Simulation summary

At the GGA-PBEsol level, the S-for-Al substitution at the coincidence-type interphase boundary between (110)-oriented NiAl and (0001)-oriented Ru (one impurity atom per 0.93 nm², near-coincidence match of 8:15 surface cells, in-plane rotation 30°, misfit accommodated by straining the ruthenium -0.2% and -2.2%) (remark: not checked against measurements; an idealized interface, with no sites tried inside the Ru) shows a segregation energy at the most stable site, relative to a substitutional site in bulk NiAl (negative = favorable segregation) of -0.83 eV.

At the r²SCAN level, Sn substituting for Al at the Σ5 (310)[001] symmetric tilt grain boundary in NiAl with the CsCl structure (solute replacing Al at 1.9 Å from the GB plane, coverage of 1 atom per 0.78 nm²) (remark: not checked against measurements) shows an energy of the segregated solute minus that of the solute on a substitutional site in bulk NiAl of -0.54 eV.

According to r²SCAN, S-for-Al substitution at the coincidence-site-lattice interface of NiAl(110) with O-terminated α-quartz SiO$_2$(0001) (solute in place of Al, 1.4 Å away from the interface plane, areal density one solute per 1.74 nm², 15:8 cell matching, rotation angle 30°, SiO$_2$ in-plane strains of 2.9% and 0.8%) (remark: not checked against measurements; an idealized interface, with no sites tried inside the SiO2; the partner has distorted; a lower, rearranged form isn't counted) has an energy of the segregated solute minus that of the solute on a substitutional site in bulk NiAl of -2.27 eV.

According to r²SCAN, Ni substituting for Al at the coincidence interface of NiAl(110) with bcc Ta(110) (antisite coverage of one per 0.70 nm², surface unit cells matched 2:3, relative rotation 0°, 0.1% and 0.1% strain on Ta) (remark: not checked against measurements; an idealized interface, with no sites tried inside the Ta) has a segregation energy at the most stable site, relative to a substitutional site in bulk NiAl (negative = favorable segregation) of -0.33 eV.

At the RPBE level, S substituting for Al at the metastable form of the coincidence interface of NiAl(110) with N-terminated wurtzite AlN(000-1) (solute coverage 1 atom per 0.93 nm², 8:11 coincidence cell, 12.4° rotation, AlN strained 3.7% and -2.7%) (remark: not checked against measurements; an idealized interface, with no sites tried inside the AlN; the clean interface may be only metastable) shows a segregation energy at the most stable site, relative to a substitutional site in bulk NiAl (negative = favorable segregation) of -1.78 eV.

At the r²SCAN level, P occupying Al sites at the coincidence-lattice interface of NiAl(110) against Ta-terminated TaN(0001) (WC structure) (solute in place of Al, 1.3 Å away from the interface plane, areal density one solute per 1.51 nm², 13:20 cell matching, rotation angle 16.1°, TaN in-plane strains of 1.5% and -0.6%) (remark: not checked against measurements; an idealized interface, with no sites tried inside the TaN) shows an energy of the segregated solute minus that of the solute on a substitutional site in bulk NiAl of -0.82 eV.

According to r²SCAN, P substituting for Ni at the coincidence interface of NiAl(110) with Si-terminated 3C-SiC(111) (substituting on the most compressed Ni site, one solute atom per 1.16 nm², matched at 10:14 surface cells, rotated by 10.9°, SiC strained by 1.4% and -0.6%) (remark: not checked against measurements; an idealized interface, with no sites tried inside the SiC) has an energy of the segregated solute minus that of the solute on a substitutional site in bulk NiAl of -0.07 eV.